Calculated properties

TcAg3Br2F6 [No. 12] was studied in r²SCAN, where its density of states at the Fermi level equals 0.48 per eV per atom.
Within r²SCAN, Ta2NbAl [P4/mmm] is found to have a density of states at the Fermi level of 0.48 per eV per atom.
Ni3Pt4Ga2 [C2/m] was studied in r²SCAN, where its density of states at the Fermi level equals 0.72 per eV per atom.
Within r²SCAN, Ir8Co [No. 139] is found to have a density of states at the Fermi level of 0.93 per eV per atom.
CoFeScP2 [No. 119] was studied in r²SCAN, where its density of states at the Fermi level equals 0.45 per eV per atom.
Within r²SCAN, GaAu3Ba2Ge4 [No. 115] is found to have a density of states at the Fermi level of 0.39 per eV per atom.
Ga3Ir4ZrLa2 [No. 115] was studied in r²SCAN, where its density of states at the Fermi level equals 0.52 per eV per atom.
NiAl14 [P42/mnm] was studied in r²SCAN, where its density of states at the Fermi level equals 0.40 per eV per atom.
Within r2SCAN+rVV10, BiPdBa [No. 194] is found to have a density of states at the Fermi level of 0.88 per eV per atom.
Within r²SCAN, NaClF5 [Cmcm] is found to have a density of states at the Fermi level of 0.084 per eV per atom.
Within r²SCAN, Sc3Ge2S [No. 71] is found to have a density of states at the Fermi level of 0.42 per eV per atom.
Ca5B3N6 [Im-3m] was studied in r²SCAN, where its density of states at the Fermi level equals 0.38 per eV per atom.